1. Fe₂CoNi (space group P-6m2): MEAM (force field) wavenumber of the lowest-lying optical phonon at the Brillouin zone centre (negative if imaginary) 95.50 1/cm
2. BAlAsBi (space group P3m1), on the lattice of BAlAsSb: DFT (LDA) DOS within ~0.2 eV of EF 0.352 states/eV per atom, Fermi velocity averaged over the Fermi surface 5.550 10⁵ m/s
3. Ca₂TiSiO₆ (space group P4/mmm), +0.5% strain applied along the [110] axis: LAK (remark: doubtful) directionally averaged hole effective mass (harmonic mean) 1.144 m0
4. Sr₂HfFeO₆ (space group Fm-3m), -0.8% equibiaxial strain in (001): AM05 net magnetic moment μ 0.20 Bohr magnetons per atom